NpCo2Si2 (I4/mmm): calculated and measured properties

Lattice constant c: calculated: DFT (PBEsol) 9.792 Å | experiment: 9.732 Å (ThCr2Si2 type)
Lattice constant a: calculated: DFT (PBEsol) 3.777 Å | experiment: 3.877 Å (ThCr2Si2 type)